Ni<sub>2</sub>Ag<sub>2</sub>In<sub>5</sub>Bi (P3m1, no. 156), under biaxial strain of +3% in the (0001) plane by DFT-PBEsol -> volume per atom 21.1 Å³ per atom
Hf<sub>2</sub>ZrSnS<sub>8</sub> (P1, no. 1) by BEEF-vdW (remark: doubtful: it includes the strain energy of another functional's geometry) -> energy relative to the ordered P2 structure -0.543 meV/atom
AgCu (P4/mmm, no. 123), uniaxial strain ε = -2% along [100] by DFT-PBEsol (remark: doubtful: the k-mesh, or the interpolation on it, may be too coarse) -> mean density of states in a window of roughly ±0.2 eV centred on E<sub>F</sub> 0.287 states/eV per atom
Cu2Sb-type MnAlGe by WC -> mean density of states in a window of roughly ±0.2 eV centred on E<sub>F</sub> 0.536 states/eV per atom, spin polarization near E<sub>F</sub> -50.41 %, maximum spin magnetic moment on a single atom 1.744 μ_B; vs experiment: ordered moment 1.7 μB (Cu2Sb type, for Mn, M(I) site)
CoNi<sub>2</sub>InSb (P-6m2, no. 187), +1.5% uniaxial deformation along [1-100], cell otherwise fixed by DFT-PBEsol -> mean density of states in a window of roughly ±0.2 eV centred on E<sub>F</sub> 0.891 states/eV per atom, strain-induced change in total energy 2.382 meV/atom, σ<sub>uniaxial</sub> (tensile > 0) 3.390 GPa
BaMg<sub>2</sub>LaFe (P4/mmm, no. 123), +2% biaxial strain parallel to (001), zero out-of-plane strain by MACE-MPA-0 (machine-learned potential) -> strain-induced change in total energy 5.037 meV/atom, mean in-plane stress σ<sub>∥</sub> (positive = tensile) 1.331 GPa
Bi<sub>6</sub>S<sub>2</sub>Te<sub>7</sub> (C2/m, no. 12) by HSE06+D3(BJ) -> calculated min. direct gap 0.801 eV
Mn<sub>5</sub>Ni (Amm2, no. 38), uniaxial strain ε = +2% along [010] by DFT-PBEsol -> volume per atom 10.4 Å³ per atom
MgZr<sub>4</sub>InC<sub>2</sub> (P-6m2, no. 187) by v2-sregTM -> mean density of states in a window of roughly ±0.2 eV centred on E<sub>F</sub> 0.603 states/eV per atom
Ga4NP3 (P3m1) by DFT (r2SCAN) -> lattice parameter along the a axis 3.696 Å, unit-cell edge length c 12.15 Å, calculated density 4.457 g/cm3, ⟨d<sub>NN</sub>⟩ 2.204 Å, shortest bond length from Ga to its first coordination sphere 1.961 Å, maximum distance from Ga to its first-shell neighbors 2.360 Å
RbAlP (C2/m, no. 12), uniaxial strain ε = -0.8% along [010] by PET-OMAD-S (machine-learned potential) -> strain-induced change in total energy 0.318 meV/atom, σ<sub>uniaxial</sub> (tensile > 0) -0.487 GPa
In4As3Sb (P-4m2) by DFT-PBEsol -> G<sub>VRH</sub> 24.35 GPa, Young's modulus E in the Hill approximation 63.35 GPa, elastic stiffness constant C<sub>11</sub> 90.22 GPa, elastic stiffness constant C<sub>12</sub> 27.15 GPa, elastic stiffness constant C<sub>13</sub> 42.32 GPa, elastic stiffness constant C<sub>33</sub> 73.95 GPa
Cu4GaGe3 (R3) by DFT (r2SCAN) -> calculated E<sub>g</sub> 0.00 eV
BaZnMnO<sub>4</sub> (Fmm2, no. 42) by PBEsol+DMFT -> largest local d moment surviving at long times in the paramagnet 2.911 μ_B, highest instantaneous on-site magnetic moment of the d electrons 3.119 μ_B
CsNa<sub>2</sub>AgO<sub>2</sub> (I4/mmm, no. 139) by DFT (LDA) -> elastic stiffness constant C<sub>33</sub> 95.78 GPa, elastic stiffness constant C<sub>44</sub> 5.24 GPa, Poisson's ratio (Voigt–Reuss–Hill average) 0.360
VSiO2 (R-3m) by DFT (r2SCAN) -> mean density of states in a window of roughly ±0.2 eV centred on E<sub>F</sub> 0.628 states/eV per atom, average v<sub>F</sub> 3.653 10⁵ m/s
In<sub>5</sub>N<sub>2</sub>As<sub>2</sub>Sb (R3m, no. 160) by DFT-PBEsol -> volume per atom 23.7 Å³ per atom
Zr<sub>4</sub>C<sub>2</sub>AsSe (P-6m2, no. 187) by r2SCAN+rVV10 -> volume per atom 16.4 Å³ per atom
RaMoF6 (R-3m), -1% biaxial strain in the (11-20) plane by r2SCAN+SOC -> net magnetic moment μ 0.25 Bohr magnetons per atom
Ca<sub>2</sub>Ta<sub>2</sub>O<sub>7</sub> (Fd-3m, no. 227) by MACE-MPA-0 (machine-learned potential) -> bulk modulus B 144 GPa
ZrSi5C3Ge3 (P3m1) by PET-MAD-S 1.6 (machine-learned potential) -> volume per atom 14.8 Å³ per atom
Zr4AuCu (I422) by hybrid DFT (HSE06) -> calculated E<sub>g</sub> 0.00 eV
NiTaF<sub>6</sub> (Fm-3m, no. 225) by DFT (r2SCAN) -> mean density of states in a window of roughly ±0.2 eV centred on E<sub>F</sub> 1.487 states/eV per atom, spin polarization near E<sub>F</sub> 29.68 %, maximum spin magnetic moment on a single atom 1.439 μ_B
La<sub>2</sub>GeBr<sub>2</sub> (P-3m1, no. 164), fixed La<sub>2</sub>SiBr<sub>2</sub> cell by evGW0@r2SCAN -> calculated E<sub>g</sub> 0.64 eV
Ge<sub>3</sub>AsO<sub>4</sub>F<sub>3</sub> (R3, no. 146), 8 GPa by hybrid DFT (HSE06) -> calculated min. direct gap 4.612 eV
PtHg<sub>5</sub> (P-62m, no. 189) by DFT (r2SCAN) (remark: doubtful: it relaxed to a cell whose proportions differ from the given one's by over 8%) -> ΔH<sub>f</sub> 0.16 eV per atom
Ca4Sn2S3O5 (Pm), -0.5% biaxial strain in the (001) plane by DFT (r2SCAN) -> volume per atom 17.4 Å³ per atom
Cd<sub>5</sub>Hg<sub>2</sub>Se<sub>2</sub>Te<sub>5</sub> (R3m, no. 160) by SevenNet-l3i5+D3(BJ) (machine-learned potential) -> G<sub>VRH</sub> 11.07 GPa, Young's modulus E in the Hill approximation 30.43 GPa, elastic stiffness constant C<sub>11</sub> 59.41 GPa, elastic stiffness constant C<sub>12</sub> 33.31 GPa, elastic stiffness constant C<sub>13</sub> 28.47 GPa, elastic stiffness constant C<sub>33</sub> 62.97 GPa
Ga<sub>2</sub>AlAsSe<sub>3</sub> (Cm, no. 8) by SCAN+rVV10 (remark: doubtful: it includes the strain energy of another functional's geometry) -> ΔH<sub>f</sub> -0.64 eV per atom
Ce<sub>2</sub>Li<sub>2</sub>O<sub>2</sub>TeS (Imma, no. 74) by DFT (r2SCAN) -> volume per atom 19.1 Å³ per atom
Cu<sub>2</sub>CdGeS<sub>2</sub>Te<sub>2</sub> (Ama2, no. 40), under biaxial strain of +0.8% in the (100) plane by WC -> mean density of states in a window of roughly ±0.4 eV centred on E<sub>F</sub> 0.154 states/eV per atom
ordered In<sub>0.5</sub>Ga<sub>0.5</sub>Sb (Cmmm, no. 65) by DFT (r2SCAN) (remark: doubtful: it relaxed to a cell whose proportions differ from the given one's by over 8%) -> ΔH<sub>f</sub> 0.19 eV per atom